rutile SnO2 (space group P42/mnm); WC (remark: doubtful: the gap is so narrow that the bands may be inverted); reciprocal of the direction-averaged inverse hole effective mass: 1.455 mₑ
Pd3PtGe2V2 (space group #6); DFT (r2SCAN); D(E_F): 0.656 states/eV per atom; electron spin polarization in an energy window around E_F: 52.34 %; largest local spin magnetic moment μ_spin: 1.718 Bohr magnetons
GaInY2O6 (space group #187), keeping the Bi2InGaO6 lattice; DFT-LDA; calculated direct band gap: 1.820 eV
Cd6SnSeTe6 (space group #8); PET-OMAD-S (machine-learned potential) (remark: doubtful); bulk elastic modulus: 52 GPa